DFT results

formula, symmetry, functional, remark, result
ZnNi₂Y₅, "I4/mcm, No. 140", DFT-r2SCAN, -, shortest Ni–Ni bond length 2.71 Å; shortest Y–Ni distance 2.85 Å; shortest Y–Zn distance 3.21 Å
Ba2DyCu4O8, Cmmm, DFT-HSE06, 4f levels left out, calculated band gap 0.0 eV